r²SCAN predicts that rhombohedral In2Ti6Si2O(PO4)12 (No. 148) has a calculated min. direct gap of 3.20 eV.
HSE predicts that tetragonal ErCrO4 (No. 88) (remark: 4f levels left out) has a calculated min. direct gap of 2.63 eV.
HSE predicts that monoclinic ordered AuAlSe0.5S1.5 (No. 5) has a calculated min. direct gap of 3.15 eV, a calculated band gap with SOC of 2.57 eV and a calculated SOC-corrected minimum direct gap of 3.02 eV.
r²SCAN+rVV10 predicts that triclinic NH4AgMoSe4 (No. 1) has a calculated min. direct gap of 1.26 eV.